Calculated properties

PBE+D3(BJ) predicts that an atomically thin sheet of InS (indium sulfide) (2L, parallel orientation, S eclipsing S) has a lattice parameter a of 3.868 Å, an average nearest-neighbor distance ⟨dNN⟩ of 2.534 Å, a vertical height h between the lowest and highest atoms of 13.99 Å and an interlayer separation d (center to center) of 8.799 Å.